Simulation summary

* tetragonal SrTiO3, Hg_Ti defect, charge -1, spin 1/2, about C1 symmetry: HSE (remark: this charge is never the stable one; some of the distortion may be the host's own) total net spin on mercury atoms 0.27 electrons, total net spin on oxygen atoms 0.70 electrons, total net spin on strontium atoms -0.01 electrons, total net spin on titanium atoms 0.04 electrons